Calculated properties

* V4Si5As3 [P4mm]: r²SCAN formation energy -0.42 eV per atom
* rhombohedral Cu7Sn6 [R32]: r²SCAN formation energy 0.02 eV per atom
* hexagonal Al4BeC6Nb12Si [P-6]: r²SCAN formation energy -0.55 eV per atom
* rhombohedral C2O2ScZr2 [R-3m]: r²SCAN formation energy -1.84 eV per atom
* orthorhombic AlLa3O6 [Cmc21]: r²SCAN formation energy -3.63 eV per atom
* monoclinic Ca2O8Si3 [P21/c]: HSE formation energy -3.02 eV per atom
* monoclinic As3GaIr2K2Pt2 [C2]: r²SCAN formation energy -0.50 eV per atom
* tetragonal HfSe2Si6TiZr2 [P4mm]: r²SCAN formation energy -0.69 eV per atom
* orthorhombic Ge6NaNb6Sb6 [Amm2]: r2SCAN+rVV10 formation energy -0.38 eV per atom
* RuOsTe4 [P21212]: r2SCAN+rVV10 formation energy -0.28 eV per atom
* rhombohedral Cu3Mg [R-3m]: r²SCAN formation energy -0.06 eV per atom
* orthorhombic Ba5O2Sb2 [Pbam]: r²SCAN formation energy -2.00 eV per atom
* tetragonal C5Nb4W [I4/m]: r²SCAN formation energy -0.46 eV per atom
* monoclinic Ca3GeS2Se2 [Cm]: r2SCAN+rVV10 formation energy -1.84 eV per atom
* TaRuTe2 [P2/c]: r²SCAN formation energy -0.28 eV per atom
* KSr4GaAs2Te3 [P42/m]: r2SCAN+rVV10 formation energy -1.45 eV per atom
* CaNdAlO4 [Pnma]: HSE formation energy -3.28 eV per atom
* monoclinic Br3ITa [C2/m]: HSE06+D3 formation energy -0.86 eV per atom
* hexagonal BHf3Te2Ti3 [P-62m]: r²SCAN formation energy -0.52 eV per atom
* Ba3SbTe [P3m1]: r2SCAN+rVV10 formation energy -1.37 eV per atom
* Ir3PtP2 [I41md]: GGA-PBEsol formation energy -0.44 eV per atom
* orthorhombic Cs3N3OTi2 [Pnma]: r²SCAN formation energy -1.33 eV per atom
* Rb2Sc6Se6S3 [P-31m]: r²SCAN formation energy -1.94 eV per atom
* NiCuAl2 [Fm-3m]: r²SCAN formation energy -0.47 eV per atom